Crystal & Space group & Theory & Remark & Energy of mixing from WMoS4 and WSnS4 in the P-6m2 structure [meV/atom] \\
\hline
Mo3S16SnW4 & No. 187 & PET-MAD-S 1.6 (machine-learned potential) & doubtful: it includes the strain energy of another functional's geometry & 60.23 \\